Computed values

a slab of Pca2_1 Hf<sub>0.5</sub>Zr<sub>0.5</sub>O<sub>2</sub>(111) in contact on both sides with the (111) surface of short-circuited platinum electrodes (6 cation planes thick, ordered alloy, fcc Pt strained to fit the film, abrupt single-domain model, polarization counted from cubic fluorite, with 1 O removed for each outermost cation at its top interface, polarized toward the top interface) was studied in PBEsol on r²SCAN+rVV10 geometries (remark: not checked against measurements; an electrode reconstructed; the film became polar in the plane at an interface), where its out-of-plane electric field in the film (negative if it opposes the polarization) equals -5.9 MV/cm. a shorted capacitor of wurtzite Zn0.67Mg0.33O (0001) between C-ended TaC(111) electrodes (8 cation planes thick, ordered alloy with zigzag chains of the rarer cation, rock-salt TaC strained to fit the film, abrupt single-domain model) was studied in LDA on r²SCAN+rVV10 geometries (remark: not checked against measurements; a band edge is near the Fermi level in r2SCAN+rVV10, so carriers may spill into the film), where its out-of-plane electric field in the film (negative if it opposes the polarization) equals 9.2 MV/cm. Within PBEsol on r²SCAN+rVV10 geometries, a shorted PbTiO<sub>3</sub>-based FeCAP (P4mm phase, (001) orientation) with Au(001) electrodes (film of 16 cation planes, TiO<sub>2</sub> (bottom) and PbO (top) terminations, fcc Au electrodes coherently strained to the film, sharp interfaces, monodomain, spontaneously switched from P down to P up) (remark: not checked against measurements; the electrode is strained by up to 5.7%) is found to have an out-of-plane electric field in the film (negative if it opposes the polarization) of -2.1 MV/cm. a slab of Pca2_1 Hf<sub>0.5</sub>Zr<sub>0.5</sub>O<sub>2</sub>(111) in contact on both sides with the (111) surface of short-circuited rhodium electrodes (6 cation planes thick, ordered alloy, fcc Rh strained to fit the film, abrupt single-domain model, polarization counted from cubic fluorite, with 1/2 O added for each outermost cation at its top interface, polarized toward the top interface) was studied in RPBE on r²SCAN+rVV10 geometries (remark: not checked against measurements), where its out-of-plane electric field in the film (negative if it opposes the polarization) equals 4.0 MV/cm. Within r²SCAN+rVV10, a ferroelectric o-phase (Pca21) Hf<sub>0.5</sub>Zr<sub>0.5</sub>O<sub>2</sub> (001) layer between two grounded W (110) contacts (8 cation planes, ordered alloy, strained bcc W (film lattice), abrupt monodomain, P vs cubic fluorite, top interface with 100% Ta outermost cations and +1/2 O per outermost cation, P away from the top interface) (remark: not checked against measurements) is found to have an out-of-plane electric field in the film (negative if it opposes the polarization) of 0.0 MV/cm. a ferroelectric o-phase (Pca21) Hf<sub>0.5</sub>Zr<sub>0.5</sub>O<sub>2</sub> (001) layer between two grounded Mo (110) contacts (8 cation planes thick, ordered alloy, bcc Mo strained to the oxide's in-plane lattice, abrupt single-domain model, P relative to fluorite (cubic), top Mo electrode with its interface plane replaced by W, P toward the top interface) was studied in LDA on r²SCAN+rVV10 geometries (remark: not checked against measurements), where its out-of-plane electric field in the film (negative if it opposes the polarization) equals 2.3 MV/cm. a polar Pca2_1 Hf<sub>0.5</sub>Zr<sub>0.5</sub>O<sub>2</sub>(001) slab between the C faces of two TaC(111) electrodes shorted together (8 cation planes thick, ordered alloy, rock-salt TaC strained to fit the film, single domain, polarization counted from cubic fluorite) was studied in PBEsol on r²SCAN+rVV10 geometries (remark: not checked against measurements; an electrode reconstructed; an interface reacted), where its out-of-plane electric field in the film (negative if it opposes the polarization) equals 3.1 MV/cm. a shorted capacitor of wurtzite ZnO (0001) between N-ended WN(0001) electrodes (8 cation planes thick, NiAs-type WN strained to fit the film, abrupt single-domain model) was studied in PBEsol on r²SCAN+rVV10 geometries (remark: not checked against measurements; an electrode reconstructed; a band edge is near the Fermi level in r2SCAN+rVV10, so carriers may spill into the film), where its out-of-plane electric field in the film (negative if it opposes the polarization) equals 1.4 MV/cm. Within RPBE on r²SCAN+rVV10 geometries, a ferroelectric o-phase (Pca21) HfO<sub>2</sub> (111) layer between two grounded Ru (0001) contacts (6 cation planes thick, hcp Ru strained to fit the film, abrupt single-domain model, polarization counted from cubic fluorite, with 1/2 F added for each outermost cation at its top interface, polarized toward the top interface) (remark: not checked against measurements) is found to have an out-of-plane electric field in the film (negative if it opposes the polarization) of 0.5 MV/cm. a polar Pca2_1 Hf<sub>0.5</sub>Zr<sub>0.5</sub>O<sub>2</sub>(001) slab between the Ti faces of two TiN(111) electrodes shorted together (8 cation planes thick, ordered alloy, rock-salt TiN strained to fit the film, abrupt single-domain model, polarization counted from cubic fluorite, with W in place of all the outermost cations and 1 O added for each outermost cation at its top interface, polarized toward the top interface) was studied in LDA on r²SCAN+rVV10 geometries (remark: not checked against measurements; sensitive to spin), where its out-of-plane electric field in the film (negative if it opposes the polarization) equals 6.6 MV/cm. Within LDA on r²SCAN+rVV10 geometries, the short-circuited CoSi<sub>2</sub>/o-Hf<sub>0.5</sub>Zr<sub>0.5</sub>O<sub>2</sub>/CoSi<sub>2</sub> heterostructure (polar Pca2_1 phase, Si-terminated electrodes, all layers (001)-oriented) (8 cation planes thick, ordered alloy, fluorite-type CoSi2 strained to fit the film, abrupt single-domain model, polarization counted from cubic fluorite, with 1/2 O added and 1/2 H added for each outermost cation at its top interface, polarized toward the top interface) (remark: not checked against measurements; the electrode is strained by up to 5.1%; an electrode reconstructed) is found to have an out-of-plane electric field in the film (negative if it opposes the polarization) of -4.2 MV/cm. Within PBEsol on r²SCAN+rVV10 geometries, a polar Pca2_1 HfO<sub>2</sub>(001) slab between the Ti faces of two TiN(111) electrodes shorted together (NaCl-type TiN strained onto a film of 10 cation planes, sharp-interface monodomain model, polarization relative to the cubic CaF₂-type structure) (remark: not checked against measurements) is found to have an out-of-plane electric field in the film (negative if it opposes the polarization) of 0.4 MV/cm.